DFT results

Compound & Symmetry & Case & Method & Remark & Result & experiment \\
\hline
Mg14NbCu & P-6m2 & neutral Mg vacancy (next to 10 Mg and 2 Nb), 48-atom cell & r2SCAN & - & average outward movement of the atoms coordinating the defect site -0.047 Å; maximum host-atom displacement 0.175 Å & - \\
Ti$_{3}$AuC & Cmcm & - & PBEsol & - & electronic DOS in a window of about ±0.4 eV centered on the Fermi energy 0.772 states/eV per atom & - \\
GdCoB2 & Cc & - & PBEsol & - & calculated bandgap energy 0.0 eV & - \\
4H-Ag (11$\bar{2}$0) surface & P6$_{3}$/mmc & film thickness 4.3 Å & r2SCAN & - & vacuum work function 4.3 eV & Ag (phase not stated): work function = 4.1 eV (adjusted value, contact potential) \\
WCo2Ni & - & (100) film, about 9 Å thick ({110} on the underlying tetragonal axes), with Pt for the outermost Co & HSE06 & - & calculated bandgap energy 0.0 eV & - \\
CuInSTe & Cc & - & PET-MAD-S 1.6 (machine-learned potential) & without LO-TO splitting & top zone-centre optical mode 291 1/cm & - \\
NiTa$_{2}$S$_{6}$ & - & point defect $\mathrm{v_{S}}$ (q = 0) (next to 1 Ni and 2 Ta) in a sheet, 27-atom host supercell & LDA & - & electronic DOS in a window of about ±0.4 eV centered on the Fermi energy 0.278 states/eV per atom & - \\
Au$_{5}$Ag$_{2}$In$_{6}$Sb$_{2}$ & P1 & point defect $\mathrm{In_{Sb}}$ (q = 0) (4-fold site), 30-atom host supercell & r2SCAN & - & electronic DOS in a window of about ±0.4 eV centered on the Fermi energy 0.312 states/eV per atom & - \\
LaNiCu$_{11}$ & P$\bar{1}$ & point defect $\mathrm{H_{i}}$ (q = 0), 26-atom host supercell & SG4 & - & electronic DOS in a window of about ±0.4 eV centered on the Fermi energy 0.373 states/eV per atom & - \\
MgPdNiO4 & Imma & Pt substituting for Pd, 1 in 4 & BEEF-vdW & - & electronic DOS in a window of about ±0.4 eV centered on the Fermi energy 0.284 states/eV per atom; spin polarisation near the Fermi level 33.26 %; total spin moment per cell 7.601 Bohr magnetons; largest on-site spin moment 1.490 Bohr magnetons & - \\
Rh$_{3}$Ga (111) surface & Pm$\bar{3}$m & film thickness 10.9 Å & r2SCAN & - & electronic DOS in a window of about ±0.2 eV centered on the Fermi energy 1.188 states/eV per atom & - \\
SnBiSe$_{3}$ (010) surface & P2$_{1}$/m & film thickness 8.1 Å & r²SCAN+D3(BJ)+SOC & - & conduction band minimum below the vacuum level 4.1 eV & - \\
HfZr4TiN6 & P3m1 & neutral Zr vacancy (site 2 of 4), 36-atom cell & r²SCAN+SOC & - & electronic DOS in a window of about ±0.4 eV centered on the Fermi energy 0.311 states/eV per atom & - \\
MnCoPt$_{2}$Ni$_{2}$ & P2/m & - & PET-OMat-S (machine-learned potential) & - & V/N 13 Å³ per atom & - \\
Al$_{2}$Ga$_{4}$N$_{2}$P$_{3}$As & P1 & - & r2SCAN & - & V/N 17 Å³ per atom & - \\
NbV$_{2}$Ga$_{2}$ & C2/m & - & HSE06 & doubtful: it includes the strain energy of another functional's geometry & heat of formation -0.3 eV/atom & - \\
LaIrAl$_{2}$ & Cmcm & - & MACE-MPA-0 (machine-learned potential) & without LO-TO splitting & top zone-centre optical mode 321 1/cm & - \\
Fe$_{4}$Ni$_{5}$ & - & (100)-cut slab, thickness ≈ 11 Å, indexed as {110} in the underlying cubic cell, Ru substituted for the outermost Fe & PBEsol & - & calculated bandgap energy 0.0 eV & - \\
Ga7AlN6P2 & P3m1 & neutral P vacancy (next to 4 Ga), 48-atom cell, from the pure elements & SG4 & doubtful: it includes the strain energy of another functional's geometry & formation energy E$_{f}$ -0.5 eV & - \\
ordered Hf$_{0.625}$Zr$_{0.375}$C & P3m1 & point defect $\mathrm{v_{Zr}}$ (q = 0) (site 2 of 3), 48-atom host supercell & rev-vdW-DF2 & - & electronic DOS in a window of about ±0.4 eV centered on the Fermi energy 0.265 states/eV per atom & - \\
Ni$_{3}$AuSb$_{8}$ & R$\bar{3}$ & - & PBEsol+DMFT & - & maximum PM-phase persistent d-shell moment 0.043 Bohr magnetons; maximum short-time (τ = 0) d-shell moment 0.994 Bohr magnetons; quasiparticle mass enhancement 1.088 & - \\
Ba$_{2}$PtPd (010) surface & P2$_{1}$/m & film thickness 6.9 Å & LDA & doubtful: it includes the strain energy of another functional's geometry & surface energy σ 0.7 J/m^2 & - \\
MgHfAs$_{2}$ & - & (11$\bar{2}$0)-cut slab, with a thickness of about 8 Å, orientation given in the ordered crystal's own axes & TASK & - & conduction band minimum below the vacuum level 3.8 eV & - \\
Tl$_{2}$Au$_{4}$S$_{3}$ & Pmmn & point defect $\mathrm{v_{Tl}}$ (q = 0), 36-atom host supercell & HSE06 & doubtful & total spin moment per cell 0.000 Bohr magnetons; largest on-site spin moment 0.000 Bohr magnetons & - \\